r2SCAN predicts that Ru3PtAl4 in Pmmm has a density of states within about 0.4 eV of the Fermi energy of 0.494 states/eV per atom.
HSE06 gives a Mn_Cu center in CuNiRu2 in P4/mmm (site fraction 1/9) (remark: doubtful: the cells may be in different spin or electronic states, so their differences needn't come from the stated change) a density of states within about 0.4 eV of the Fermi energy of 0.514 states/eV per atom and a net μ_spin per cell of 14.46 Bohr magnetons.
HSE06 gives Ga2AgCuV4 in Pm a density of states within about 0.4 eV of the Fermi energy of 0.391 states/eV per atom and an excess enthalpy over a mechanical mixture of P21/m V2CuGa and P21/m V2AgGa of 9.678 meV atom⁻¹.
LDA predicts that Si substituting for Sn (site 1 of 2) in YRu4Sn6 in I-42m (1 in 18) has a density of states within about 0.4 eV of the Fermi energy of 0.555 states/eV per atom.
PBEsol gives Al2GaAg3 in Pmmn (remark: doubtful) a density of states within about 0.4 eV of the Fermi energy of 0.229 states/eV per atom.
r2SCAN gives a La_Ca center (next to 8 Ag) in GaAg2Ca3 in P4/mmm (16.7% La doping) a density of states within about 0.4 eV of the Fermi energy of 0.607 states/eV per atom.
PBEsol predicts that Mo4Sc4B3C3 in P-1 has a density of states within about 0.4 eV of the Fermi energy of 0.484 states/eV per atom, a maximum zone-centre phonon frequency ω_max of the modelled cell of 708.3 1/cm and an excess enthalpy over a mechanical mixture of C2/m Sc2Mo2C3 and C2/m Sc2Mo2B3 of 10.2 meV atom⁻¹.
rMS-RPBEl predicts that Fe2Ba3O5Te in P4/mmm (remark: not the ground state) has a density of states within about 0.4 eV of the Fermi energy of 0.322 states/eV per atom, a DOS spin polarization near EF of -42.78 % and a largest single-site spin moment (m_max) of 3.837 Bohr magnetons.
revTPSS predicts that a V_Ge^{0} center in PdTiGe in P-6m2 (supercell size: 36 atoms) has a density of states within about 0.4 eV of the Fermi energy of 0.703 states/eV per atom.
r2SCAN predicts that an Al_Ge center in AuBaGe in P2_13 (site fraction 1/8) has a density of states within about 0.4 eV of the Fermi energy of 0.449 states/eV per atom.
LDA (VWN) gives a Ge_Pd center in Cu3Au-type Cu3Pd (site fraction 1/8) a density of states within about 0.4 eV of the Fermi energy of 0.323 states/eV per atom.
LDA predicts that CrB-type nickel monoboride has a density of states within about 0.4 eV of the Fermi energy of 0.318 states/eV per atom.